Crystal & System & Theory & Remark & Excess energy of Al on a substitutional site over the most favorable Al configuration there [eV] & Energy of the Al–vacancy complex on Cu sites above the most stable Al configuration there [eV] & Excess energy of interstitial or interstitialcy Al over the most favorable Al state there [eV] \\
\hline
Al diffusion along the coincidence interface of Cu(111) with β-Si3N4(0001) & periodic interface cell with 9:1 surface cells, 0° between the lattices, Si$_{3}$N$_{4}$ strain -0.3% × -0.3% & RPBE & the same calculation in r2SCAN missed its lab check; an idealized interface & 0.00 & 0.45 & 0.26 \\
grain boundary diffusion of Al along the Σ5 (210)[001] symmetric tilt grain boundary in fcc Cu & - & RPBE & the same calculation in r2SCAN missed its lab check & 0.00 & 0.33 & 0.29 \\